Simulation summary

amorphous InGaZnO4 of low density (5.24 g/cm³), In atom (neighbours O at 2.07, 2.09, 2.13, 2.13 and 2.21 Å; nearest metal Ga at 3.03 Å; 2.12 Å from the defect) at an O vacancy (charge +1; the missing O was bonded to 2 In and 2 Zn; nearest metals In at 1.8 Å, In at 2.1 Å, Zn at 2.2 Å, Zn at 2.3 Å and Ga at 3.4 Å) by HSE06 on r2SCAN geometries (remark: a learned potential made the glass; this form is never the stable one in HSE06) → net s spin on the atom (in its PAW sphere) 0.007 electrons, net p spin on the atom (in its PAW sphere) 0.016 electrons, net d spin on the atom (in its PAW sphere) 0.013 electrons
silylated SiO₂ (α-cristobalite, (101) face) with 2.4 –OSi(CH₃)₃ and 2.4 residual OH per nm², B atom (bonded to 3 F, and to O of the surface) of intact adsorbed BF3, coverage 0.61 per nm² by r2SCAN on r2SCAN+rVV10 geometries (remark: one of several forms of this termination) → Bader charge of B (ground state) 2.46 e, Bader charge of B (with the core hole, counting its charge) 2.35 e, adsorbate's gain of Bader electrons with the core hole (which overstates the charge transfer) 0.35